DFT results

With DFT (r2SCAN), we obtain for Hf3 Li3 N5 (R3m) a theoretical Eg of 0.44 eV.
Calculations on As1 Ce1 Rh1 (P-6m2) with DFT (r2SCAN) yield a theoretical Eg of 0.00 eV.
With DD-r2SCANH with spin-orbit coupling, we obtain for Te6ICl2 (C2/m) a theoretical Eg of 1.37 eV.
With DFT (r2SCAN), we obtain for F1 Gd1 O1 (Cm) a theoretical Eg of 4.20 eV.
Calculations on Gd1 Si1 Ti1 (P4/nmm) with DFT (r2SCAN) yield a theoretical Eg of 0.00 eV.
With hybrid DFT (HSE06), we obtain for As1 Fe1 Ni1 O5 (P-1) a theoretical Eg of 3.03 eV.
Calculations on Br1 Cs2 I5 Te1 (I4mm) with hybrid DFT (HSE06) yield a theoretical Eg of 1.83 eV.
With hybrid DFT (HSE06), we obtain for CaSnSe2 (R-3m) a theoretical Eg of 1.44 eV.